Calculated properties

Formula; Symmetry; Functional; net spin moment [μ_B/atom]
Mn2GeTe3; R-3m; r2SCAN+rVV10; 0.0
PtSi2As2; Cc; r2SCAN+rVV10; 0.0
Cr2GaK4F12; I41md; r2SCAN; 0.0
Tl2CdGeSe4; I-42m; r2SCAN; 0.0